With DD-r²SCAN, we obtain for Al at the Hf position paired with Al at the Hf position in monoclinic HfO₂ (overall spin moment 1 μB when the defect charge is +1, 0 μB when it is 0) (remark: the same atoms are lower as another defect; the host also self-traps holes; such values missed their lab check) a vertical optical ionization energy, hole to the valence band, initial charge state +1 of 2.87 eV.